AlVO₄ (aluminum vanadium oxide) (space group Cmm2), spin-unpolarized by r2SCAN+rVV10 => cell volume per atom 9.3 Å3/atom